[HSEsol] tetragonal Nb₄Ta₃ [I4/mmm] (remark: without LO-TO splitting): top zone-centre optical mode = 207 cm^-1
[RPA@r2SCAN] LiNbO3-type zinc metagermanate [R3c]: enthalpy of formation = -1.8 eV atom⁻¹
[HSE06] rhombohedral Al₆As₇B [R3m] (remark: doubtful: it includes the strain energy of another functional's geometry): enthalpy of formation = -0.4 eV atom⁻¹
[r2SCAN] monoclinic NbAs₂ (niobium diarsenide) [C2/m], +3% biaxial strain in (100), no Poisson relaxation: softest optical mode frequency at q = 0 (negative if unstable) = 122.6 cm^-1